First-principles data

crystal & case & theory & remark & calculated gap of the cell at Γ (before the molecule comes) [eV] & calculated gap of the cell at Γ (with the molecule beside it, before it reacts) [eV] & calculated gap of the cell at Γ (at the transition state) [eV] & calculated gap of the cell at Γ (in the product) [eV] \\
\hline
Si28B6P4O75 model of BPSG with three B and two P for every 14 Si & reaction B-O + CH3OH → B-OCH3 + H-O of one molecule with one B-O bond, one typical scissile bond of 1.36 Å, first coordination shell of the attacked B: 3 O, of the leaving O: 1 B and 1 Si subtending 124° & r2SCAN+rVV10 & the glass is a bond-switching model & 5.71 & 5.13 & 5.71 & 5.71 \\